Computed values

Within HSE06, as a correction to r2SCAN+rVV10, the (001) surface of tetragonal barium molybdate is found to have an ionisation energy by HSE06 of 8.01 eV and an electron affinity by HSE06 of 2.43 eV.
Within DD-RSH-CAM, as a correction to r2SCAN, the (0001) surface of La3BiO6 (space group R-3) is found to have an ionisation energy by DD-RSH-CAM of 4.40 eV and an electron affinity by DD-RSH-CAM of -0.25 eV.
KCa(CO3)F (space group P-6m2) was studied in derived from r2SCAN, and from the RPA on the lowest face (on RPBE's orbitals, with r2SCAN's relaxation), where its Griffith toughness by the RPA equals 0.282 MPa √m.
Within RPBE, the (114) surface of MgRhSn4 (space group I4/mcm) is found to have a surface energy of 0.33 J/m².
SrPb2Cl6 (space group Pnnm) was studied in DFT-HSE06, where its calculated least direct gap equals 4.45 eV and its calculated band gap with spin-orbit coupling equals 3.62 eV.
IrCuGe24Si32P6 (space group P1) was studied in DFT-r2SCAN, where its formation energy equals 0.02 eV per atom.
Within r2SCAN, for the best-conducting or the mean polarisation, Cu4Ge (space group I4/m) (wavelength: 633, thickness: 10) is found to have an energy of the lowest plasmon for the best-conducting or the mean polarisation of 17.11 eV.
The (211) surface of calcium thioaluminate (space group Imma) was studied in DFT-r2SCAN, where its surface energy equals 0.27 J/m².